Calculated properties

crystal; space group; functional; result
AlTiO2(BO3); P21/c, no. 14; r²SCAN+U, harmonic; "centroid of the r2SCAN+U phonon DOS 519 1/cm; vibrational zero-point energy at the r2SCAN+U level 96.6 meV/atom; maximum phonon frequency (r2SCAN+U) 1333 1/cm"
LiCuO2; C2/m, no. 12; r²SCAN+U+rVV10, harmonic; "centroid of the r2SCAN+U phonon DOS 378 1/cm; highest lattice vibrational frequency from r2SCAN with a Hubbard U correction 726 1/cm; vibrational zero-point energy at the r2SCAN+U level 70.3 meV/atom; heat capacity per unit volume at 298 K in the harmonic approximation (r2SCAN+U with van der Waals corrections) 3.41 MJ/(m³·K)"